First-principles data

* S1 Se2 Sr3 (P-3m1), at a pressure of 1 GPa: r2SCAN+D3(BJ) (remark: without LO-TO splitting) top optical phonon 245 cm-1
* Bi1 Br6 Li2 Na1 (R-3), ε_biax = +2.25% in the (0001) plane, all other strains zero: r2SCAN (remark: without LO-TO splitting) top optical phonon 235 cm-1
* chalcopyrite zinc tin nitride, ε_biax = -0.5% in the (001) plane: HSE06 (remark: without LO-TO splitting) top optical phonon 691 cm-1
* Ga1 La1 Ni2 (R-3m): r2SCAN (remark: without LO-TO splitting) top optical phonon 245 cm-1